| compound | space group | system | functional | remark | result | expt. |
|---|---|---|---|---|---|---|
| Ag₂CO₃ | P2₁/m, #11 | +0.75% biaxial strain in the (010) plane | DFT-PBEsol | - | softest optical mode frequency at q = 0 (negative if unstable) 15.96 cm-1 | - |
| NbTi₃C₂N₂ | I4/mmm, #139 | - | PET-OMAD-S (machine-learned potential) | - | softest optical mode frequency at q = 0 (negative if unstable) 193.4 cm-1 | - |
| TaCoRh | C2/m, #12 | -1.5% biaxial strain in the (001) plane | DFT-r2SCAN | - | softest optical mode frequency at q = 0 (negative if unstable) 113.7 cm-1 | - |
| full-Heusler HfCo₂Sn | - | - | DFT-r2SCAN | - | softest optical mode frequency at q = 0 (negative if unstable) 169.6 cm-1 | - |
| Zr₂InS | R3m, #160 | - | PET-MAD-S 1.6 (machine-learned potential) | doubtful: it relaxed to a cell whose proportions differ from the given one's by over 8% | softest optical mode frequency at q = 0 (negative if unstable) 70.91 cm-1 | - |
| RbScGeCl6 | P312 | - | MACE-MPA-0 (machine-learned potential) | - | softest optical mode frequency at q = 0 (negative if unstable) -25.90 cm-1 | - |
| GaBr₂I | C2/m, #12 | at 1 GPa | r2SCAN+D3(BJ) | - | softest optical mode frequency at q = 0 (negative if unstable) 23.94 cm-1 | - |
| Pd₃Cu₅ | Cmmm, #65 | +2.4% uniaxial strain along [001] | DFT-PBEsol | - | softest optical mode frequency at q = 0 (negative if unstable) 66.68 cm-1 | - |
| ZnInNO | Pmc2₁, #26 | - | DFT-PBEsol | - | softest optical mode frequency at q = 0 (negative if unstable) 76.16 cm-1 | - |
| Mg₂GeSiAs₄ | I-4, #82 | on the lattice of Mg2SnSiAs4 | SevenNet-l3i5 (machine-learned potential) | - | softest optical mode frequency at q = 0 (negative if unstable) 75.00 cm-1 | - |
| C | Fd-3m, #227 | -2.4% uniaxial strain along [111] | DFT-PBEsol | - | softest optical mode frequency at q = 0 (negative if unstable) 1313 cm-1; one-third of the trace of the high-frequency dielectric tensor 5.776; directionally averaged long-wavelength refractive index 2.403; optical birefringence (extraordinary minus ordinary) -0.052 | unstrained C (diamond, Fd-3m): electronic permittivity 5.5, refractive index 2.42 (at 514.5 nm); unstrained C (graphite, P63/mmc): size of the birefringence 0.5 (single crystal) |
| YRh₂Sn | I4/mmm, #139 | +4.5% shear strain between [110] and [001] | DFT-r2SCAN | - | softest optical mode frequency at q = 0 (negative if unstable) 111.0 cm-1 | - |
| TaTiNbAu | P4mm, #99 | - | SOGGA11 | - | softest optical mode frequency at q = 0 (negative if unstable) 87.86 cm-1 | - |
| chalcopyrite MgSiAs₂ | - | at 0.5 GPa | DFT-r2SCAN | - | softest optical mode frequency at q = 0 (negative if unstable) 84.93 cm-1; one-third of the trace of the high-frequency dielectric tensor 8.669; directionally averaged long-wavelength refractive index 2.944 | - |
| LaAg₂Si₂ | I4/mmm, #139 | - | DFT-r2SCAN | - | softest optical mode frequency at q = 0 (negative if unstable) 93.83 cm-1 | - |
| VMnGa | I4mm, #107 | -0.75% uniaxial strain along [001] | DFT-r2SCAN | - | softest optical mode frequency at q = 0 (negative if unstable) 195.8 cm-1 | - |
| ScAlB₂N₄ | Pm, #6 | - | SevenNet-0 (machine-learned potential) | - | softest optical mode frequency at q = 0 (negative if unstable) 163.2 cm-1 | - |
| Ta4W2Ti3 | P-3m1 | - | DFT-PBEsol | - | softest optical mode frequency at q = 0 (negative if unstable) 60.59 cm-1; ρ_ab (phonon-limited, 300 K) 42.07 uOhm cm; phonon-limited electrical resistivity ρ_c at 300 K 41.42 uOhm cm; total EPC strength λ 0.924; electronic mean free path at T = 300 K 1.938 nm | - |
| ScSO | Cmce, #64 | - | PET-MAD-S 1.6+D3(BJ) (machine-learned potential) | - | softest optical mode frequency at q = 0 (negative if unstable) 104.7 cm-1 | - |
| D022 TaAl₃ | - | +2% biaxial strain in the (001) plane | EAM (force field) | - | softest optical mode frequency at q = 0 (negative if unstable) 119.2 cm-1 | - |
| HfGe | Pnma, #62 | - | PET-MAD-S 1.6 (machine-learned potential) | - | softest optical mode frequency at q = 0 (negative if unstable) 75.75 cm-1 | - |
| Hf₃TiSe₅Te₃ | P3m1, #156 | at 4 GPa | rVV10 | - | softest optical mode frequency at q = 0 (negative if unstable) 21.91 cm-1 | - |
| GaAlPSb | I2₁2₁2₁, #24 | - | MACE-MPA-0 (machine-learned potential) | - | softest optical mode frequency at q = 0 (negative if unstable) 86.99 cm-1 | - |
| Zr₄NiCu | I422, #97 | - | DFT-HSE06 | - | softest optical mode frequency at q = 0 (negative if unstable) 113.9 cm-1 | - |